Simulation summary

CrB-type nickel monoboride, (100) surface plane, 4.3 Å film by MACE-MPA-0 (machine-learned potential) -> surface energy 2.43 J/m²
RuNiSi4 in P4/mmm, (101) surface plane, 9.6 Å film by PET-OMat-S (machine-learned potential) -> surface energy 1.14 J/m²
Fe3PtPdNi in Amm2, (010) surface plane, 7.4 Å film by EAM (force field) -> surface energy 2.03 J/m²
Mg2ZnO3 in P-3m1, (10-10) surface plane, 7.8 Å film by PBE+rVV10L (remark: doubtful: it includes the strain energy of another functional's geometry) -> surface energy 2.76 J/m²
CsCl-type cobalt monosilicide, (110) surface plane, 9.8 Å film by DFT (PBE) -> surface energy 0.89 J/m²
ordered PdGe0.5Si0.5 in Pmn21, (100) surface plane, 6.9 Å film by revPBE (remark: doubtful: it includes the strain energy of another functional's geometry) -> surface energy 1.19 J/m²
wurtzite ZnTe in P63mc, (10-10) surface, 7.4 Å film by MACE-MPA-0 (machine-learned potential) -> surface energy 0.18 J/m² [experiment: ZnTe (F-43m): surface energy 0.56 J/m² ((110) face, fracture energy, fracture experiments)]
Lu2Si2O7 in C2/m, (110) surface, 15.9 Å film by AM05 (remark: doubtful: it includes the strain energy of another functional's geometry) -> surface energy 1.10 J/m²
ScInO3 in R-3, (0001) surface plane, 18.9 Å film by DFT (LDA) -> surface energy 1.43 J/m²
chromium monoboride in Cmcm, (001) surface plane, 4.4 Å film by DFT (PBE) (remark: doubtful) -> surface energy 3.97 J/m²
SrCu2Sb2 in P4/nmm, (100) surface plane, 9.2 Å film by DFT (PBE) -> surface energy 0.58 J/m²
AgCu in P4/nmm, (110) surface plane, 7.9 Å film by DFT (PBEsol) -> surface energy 1.35 J/m²
CoFe in R-3m, (11-20) surface plane, 6.2 Å film by DFT (PBEsol) -> surface energy 2.78 J/m²
γ-copper(I) bromide in F-43m, (110) surface plane, 4.0 Å film by PET-OMAD-S (machine-learned potential) -> surface energy 0.12 J/m²
VCo2Al in Fm-3m, (110) surface plane, 8.0 Å film by DFT (PBEsol) -> surface energy 2.40 J/m²
anatase hafnium oxide, (001) surface plane, 7.9 Å film by DFT (PBE) -> surface energy 1.24 J/m²
ZrRuN2 in R-3m, (11-20) surface plane, 9.9 Å film by DFT (PBE) -> surface energy 2.67 J/m²
Hg3Zn2SeTe4 in Cm, (010) surface, 4.5 Å film by DFT (PBE) -> surface energy 0.11 J/m²
ZrGe in Pnma, (100) surface, 14.2 Å film by MACE-MPA-0 (machine-learned potential) -> surface energy 1.87 J/m²
ScCoTeSe in P3m1, (11-20) surface plane, 3.7 Å film by DFT (LDA) -> surface energy 0.69 J/m²
TiSiC2 in P3m1, (11-20) surface plane, 8.0 Å film by DFT (PBE) -> surface energy 1.92 J/m²
Si2CGe in R3m, (11-20) surface plane, 6.7 Å film by MACE-MPA-0 (machine-learned potential) -> surface energy 0.73 J/m²
wurtzite aluminum antimonide, (11-20) surface plane, 8.7 Å film by DFT (r2SCAN) (remark: doubtful: it includes the strain energy of another functional's geometry) -> surface energy 0.59 J/m²
rock-salt indium nitride, (001) surface plane, 11.6 Å film by DFT (LDA) (remark: doubtful: it includes the strain energy of another functional's geometry) -> surface energy 1.07 J/m²